DFT results

Fm-3m Cu (100) contact to Imm2 SrSi6N8 (010)
functional: r2SCAN+rVV10 with HSE06 band edges
remark: this method failed a lab check: a barrier's change between two metals on one substrate
φBn: 2.63 eV
φBp: 1.81 eV

P4/mmm SrNb4O6 (001) contact to Ibam SiSe2 (010)
functional: r2SCAN+rVV10 with HSE06 band edges
remark: this method failed a lab check: a barrier's change between two metals on one substrate
φBn: 0.285 eV
φBp: 2.37 eV

β-Al0.75In0.25GaO3/β-(Al0.25Ga0.75)2O3 on β-Ga2O3(−201)
functional: a dielectric-dependent hybrid + spin-orbit coupling
remark: this method failed a lab check: barrier for holes
Ev(first layer) - Ev(second layer): 0.0747 eV

Ir3Ca/a-Al2O3 stack
functional: r2SCAN meta-GGA
remark: a learned potential made the glass; this method failed a lab check: effective work function on HfO₂
effective work function (EWF): 3.53 eV

Pmmn Ag3Sn (001) on top of Pnma SrCaGe (100), fit 3
functional: r2SCAN+rVV10
remark: this method failed a lab check: work of separation
W_sep: 1.21 J m-2

Hf3SiC2 in P6_3/mmc, #194
functional: r2SCAN meta-GGA
E_f: -0.95 eV/atom

R-3 MgTiO3 (0001) on top of P6_3mc CdSe (0001)B, fit 2
functional: r2SCAN+rVV10
W_sep: 1.01 J m-2
minimum atom–atom distance between film and substrate: 2.28 angstrom
interfacial dipole shift: -0.273 eV

P63/mmc Zr(0001) on P63/mmc MoS2(0001), fit 2
functional: r2SCAN+rVV10
minimum atom–atom distance between film and substrate: 2.51 angstrom
interfacial dipole shift: -0.543 eV

P-6m2 WN (10-12) contact to P6_3/mmc CuAlO2 (10-10)
functional: r2SCAN+rVV10 with HSE06 band edges
remark: this method failed a lab check: a barrier's change between two metals on one substrate
φBn: 1.01 eV
φBp: 2.49 eV

P4/nmm NdOCl (001) on top of I-42m Cu2CdGeSe4 (001)
functional: r2SCAN+rVV10
W_sep: 0.459 J m-2
minimum atom–atom distance between film and substrate: 2.68 angstrom
interfacial dipole shift: 0.201 eV

Fm-3m Ag (110) on top of C2/m TaAs2 (20-1), fit 2
functional: r2SCAN+rVV10
W_sep: 1.81 J m-2
minimum atom–atom distance between film and substrate: 2.49 angstrom
work function of the film minus that of the substrate: -0.896 eV

Aea2 Si2CN4 (100) on top of R-3c GaF3 (10-14)
functional: r2SCAN+rVV10
W_sep: 1.56 J m-2
minimum atom–atom distance between film and substrate: 1.61 angstrom
interfacial dipole shift: -1.32 eV

P-6m2 MoP (0001) on top of I-42d CuGaTe2 (110)
functional: r2SCAN+rVV10
minimum atom–atom distance between film and substrate: 2.56 angstrom
interfacial dipole shift: -0.639 eV

Immm Na2PtO2 (001) on top of R-3m Bi2GeTe4 (0001)
functional: r2SCAN+rVV10
W_sep: 0.423 J m-2
minimum atom–atom distance between film and substrate: 3.14 angstrom
interfacial dipole shift: -1.77 eV

R-3m BaGeF6 (11-20)/P6_3/mmc MoSe2 (0001) stack
functional: r2SCAN+rVV10 with HSE06 band edges
Ev(film) - Ev(substrate): -5.52 eV
Ec(film) - Ec(substrate): 1.64 eV

I4/mmm Ba2SnO4 (001) on top of Fm-3m CsF (100)
functional: r2SCAN+rVV10
W_sep: 0.807 J m-2
minimum atom–atom distance between film and substrate: 2.71 angstrom
interfacial dipole shift: 0.793 eV

P-3m1 PtSe2 (0001) on top of P6_3/mmc C (0001), fit 2
functional: r2SCAN+rVV10
W_sep: 0.335 J m-2
minimum atom–atom distance between film and substrate: 3.46 angstrom
work function of the film minus that of the substrate: 0.646 eV

interface between Ni (111) and Al2SiO5 (101)
functional: r2SCAN+rVV10
remark: this method failed a lab check: a work of adhesion's change between two substrates
W_sep: 0.920 J m-2
Wad (capped at 2γ_metal): 0.921 J m-2
contact angle: 129 degrees

Y2CuAl3 intermetallic in Cm, #8
functional: r2SCAN meta-GGA
bulk elastic modulus: 82 GPa

Mg(0001) on NaF(001) (rock salt structure)
functional: r2SCAN+rVV10
interfacial spacing d: 2.68 angstrom

Pnma ThSe2 (001) on top of Cmcm AgCuS (001)
functional: r2SCAN+rVV10
W_sep: 1.13 J m-2
minimum atom–atom distance between film and substrate: 2.34 angstrom

I4mm BaSrTi2O6 (110) [perovskite (100)] on top of Pm-3m CsCl (110), fit 3
functional: r2SCAN+rVV10
W_sep: 0.611 J m-2
minimum atom–atom distance between film and substrate: 2.69 angstrom
interfacial dipole shift: 1.40 eV

Cmcm TaB (010) contact to P6_3mc GaN (10-10)
functional: r2SCAN+rVV10 with HSE06 band edges
remark: this method failed a lab check: a barrier's change between two metals on one substrate
φBn: 1.07 eV
φBp: 2.13 eV

monolayer InOCl stacked on monolayer In2Se3-tet
functional: r2SCAN+rVV10 with HSE06 band edges
remark: this method failed a lab check: barrier for holes
Ev(bottom layer) - Ev(top layer): 3.22 eV